{"formula": "Cu₂AlGaO₄", "sg": "Imm2", "xc": "r²SCAN", "ρ [g/cc]": 5.720, "mean nearest-neighbor separation [Å]": 1.880, "a [Å]": 2.906, "lattice parameter b [Å]": 22.77, "cell length c [Å]": 5.049, "average distance from Al to its 6 nearest neighbors [Å]": 1.918}